Computed values

NiSi2 in Fm-3m, (210) surface, outer planes as cut: Si2/Ni/Si2/Ni at depths of 0.0/0.6/1.2/1.8 Å
functional: r2SCAN+rVV10//rev-vdW-DF2
remark: not checked against measurements
WF: 4.9 eV
lab value: NiSi2 (Fm-3m): work function 5.03 eV

a-InZnO (In:Zn = 1:3), Zn atom (bonded to 5 O at 2.08 to 2.17 Å), undefected host, quenched structure no. 3
functional: r2SCAN with semicore states
remark: such values missed their lab check; a learned potential made the glass
⁶⁷Zn quadrupolar coupling constant C_Q: 21.5 MHz

cubic Ni₃Al in No. 221, one C atom captured by the Al monovacancy, C coordinated by 6 Ni, vacancy formation energy included, C from CH₄ releasing H₂, removed Al referenced to elemental Al
functional: r2SCAN+rVV10 on rescaled r2SCAN geometries
remark: not checked against measurements; run without spin, though r2SCAN would give the crystal moments
E_sol (no ZPE): 4.62 eV
ΔE_sol (with r2SCAN ZPE correction): 4.08 eV

Si(100)-(2×1), with one H on each dimer atom, etch step (*Si)2(*SiH)SiH + Cl2(g) → (*Si)(*SiH)SiHCl + *SiCl (Cl2 breaking the Si-Si back bond), 1.18 nm² cell
functional: r2SCAN+rVV10
ZPE correction to E_ads before reaction: 0.01 eV

amorphous InGaZnO4 of low density (5.53 g/cm³), Ga atom (neighbours O at 1.80, 1.82 and 1.85 Å; nearest metal In at 2.99 Å; 2.03 Å from the defect) at an O vacancy (charge +1; the missing O was bonded to 3 In and 1 Ga; nearest metals In at 1.7 Å, Ga at 2.0 Å, In at 2.5 Å, In at 2.5 Å and Zn at 3.3 Å)
functional: HSE06 on r2SCAN geometries
remark: a learned potential made the glass; this form is never the stable one in HSE06
integrated s spin density within the atom's PAW sphere: 0.035 electrons
p component of the local spin magnetization in the PAW sphere: 0.062 electrons
d component of the site-projected spin magnetisation (PAW sphere): 0.016 electrons

carbon-doped oxide (SiCOH) with two CH3 for every three Si (amorphous Si₂₇C₁₈O₄₅H₅₄ model), reaction Si-O + CH3OH → Si-OCH3 + H-O of one molecule with one Si-O bond, at one 1.63 Å bond selected for low transition-state and product energies, attacked Si coordinated by 4 O, leaving O by 2 Si, Si–O–Si angle 126°
functional: r2SCAN on r2SCAN+rVV10 geometries
remark: barely checked against measurements; the glass is a bond-switching model; probably about 0.2 eV too low, to judge by coupled cluster on molecules
energy of the transition state with respect to the separated reactants (free molecule and glass): 1.03 eV
activation energy E_a from the lowest-energy pre-reaction state at the bond: 1.27 eV

the gas-phase dissociative electron attachment e⁻ + Ru(CO)3(NCMe) → Ru(CO)3⁻ + MeCN, NCMe: acetonitrile
functional: ωB97M-V//ωB97X-D3(BJ)
remark: not checked against measurements
0 K thermochemical limit for the reaction: -0.24 eV

gaseous Mo(NtBu)2H2, name: bis(tert-butylimido)dihydridomolybdenum
functional: ωB97M-V without VV10//ωB97X-D3(BJ)
remark: not checked against measurements
orientationally averaged static electronic polarizability: 24.8 Å3

parallel bilayer of BN midway between Ab Bc and Ab Ca stacking, under a normal load of 4 GPa, stacking sequence read from the bottom, uppercase = anion
functional: r2SCAN+rVV10
remark: not checked against measurements
energy (enthalpy) relative to Ab Bc stacking: 9.29 meV per unit cell
distance from the top atomic plane of the lower layer to the bottom atomic plane of the upper layer: 3.082 Å

interstitial molecular H₂ in amorphous indium zinc oxide (In:Zn = 5:1), averaged over sites adjacent to voids, E_F at the CBM, relative to H₂ gas
functional: DD-PBE0
remark: a learned potential made the glass; not checked against measurements
energy of formation at charge 0 with H₂ remaining intact: 0.23 eV

gaseous triethoxoantimony (Sb(OEt)3), O atom (bonded to C and Sb; one of 3 alike), isolated-molecule calculation
functional: RPBE ΔSCF on r2SCAN+rVV10 geometries
remark: its lab check passed, but lacked some of these elements
O 1s BE (vs. E_vac, one-point calibration to experiment): 536.84 eV
O 1s BE shift from O with 2 bonded H neighbors in H₂O vapor: -3.06 eV

Ga₂O₃ in the amorphous state, O atom (bonded to 3 Ga; 2.46 Å from the defect) at an O vacancy (charge +2; the missing O was bonded to 3 Ga; nearest metals Ga at 2.1 Å, Ga at 2.4 Å, Ga at 3.0 Å, Ga at 3.2 Å and Ga at 3.5 Å)
functional: HSE06 on r2SCAN geometries
remark: such values missed their lab check; a learned potential made the glass; the structure isn't a minimum in HSE06; includes a lasting rearrangement of the glass
¹⁷O quadrupole coupling C_Q (eQV_zz/h): 4.57 MHz